## rock-salt SrO in Fm-3m, gap: HSE06, wavelength: 589, thickness: 500
r²SCAN with independent particles and HSE06's gap, at 589 nm results
refractive index at 589 nm (for photon energies below the direct gap): 1.86
Δn at 589 nm (for hν < direct E_g): 0.000

## CsTlO in C2/m, no. 12, gap: HSE06, wavelength: 589, thickness: 500
r²SCAN with independent particles and HSE06's gap, at 589 nm results
refractive index at 589 nm (for photon energies below the direct gap): 2.34
Δn at 589 nm (for hν < direct E_g): 0.059

## Mg4Hg4Si8P15N in P1, no. 1, gap: own, wavelength: 589, thickness: 500
r²SCAN with independent particles and r²SCANh's gap, at 589 nm results
refractive index at 589 nm (for photon energies below the direct gap): 3.41
Δn at 589 nm (for hν < direct E_g): 0.125